| Compound | Space group | Case | Theory | Result | experiment |
|---|---|---|---|---|---|
| CuBeGaSe$_3$ | Cc | (101) facet | r²SCAN+rVV10 | E$_{surf}$ 0.57 J/m^2 | - |
| Li5Zr3Se8 | R-3m | - | r²SCAN+rVV10 | enthalpy of formation -1.53 eV/atom | - |
| antiperovskite Mg$_3$PN | - | - | r²SCAN+rVV10 | net spin moment 0.00 μ_B/atom | - |
| KIO$_2$F$_2$ | Pca2$_1$ | - | r2SCAN meta-GGA | enthalpy of formation -1.55 eV/atom | formation enthalpy = -876.6 kJ/mol, or -1.514 eV/atom (single crystal, 298 K) |